Simulation summary

monoclinic HfO2, space group P21/c, with Ti substituted on 6.25% of the cation sublattice, stress-free, one quasi-random Hf30Ti2O64 cell by DFT (LDA) (remark: not checked against measurements) → calculated bandgap energy (counting any defect levels) 2.98 eV
low-density non-crystalline InGaZnO4 (mass density 5.53 g/cm³), O atom (bonded to 2 In and 1 Zn at 1.97 to 2.09 Å), defect-free, quenched sample 1 by HSE06 on r2SCAN geometries (remark: such values missed their lab check; a learned potential made the glass) → ¹⁷O QCC (C_Q) 4.48 MHz